Simulation summary

Pt$_{3}$S$_{2}$Se$_{4}$ [P$\bar{3}$m1, No. 164] was studied in rev-vdW-DF2 (remark: doubtful: it includes the strain energy of another functional's geometry), where its formation energy from the elements equals -0.4 eV per atom.